Calculated properties

According to r2SCAN+rVV10//rev-vdW-DF2, the reaction AlH2(N(CH3)2)* → AlH(N(CH3)2)* + H* on Al-terminated D023-ZrAl3(110) (remark: the same calculation in rev-vdW-DF2 missed its lab check) has an ETS − EIS, with the adsorbed reactant as initial state of 0.32 eV and a saddle-point energy with respect to the gaseous reactant of -2.44 eV.